r2SCAN+rVV10 run on WCl5 adsorbed on the clean W(110) surface, coverage 0.88 × 10¹⁴ cm⁻², molecular state (remark: at best metastable, as a reacted form is lower in r2SCAN+rVV10) finished: shortest bond length between an Cl atom of the adsorbate and an W atom of the surface = 2.43 Å, shortest W(ads)–W(surf) bond = 2.62 Å, largest adsorption-induced change in W-Cl bond length = 0.321 Å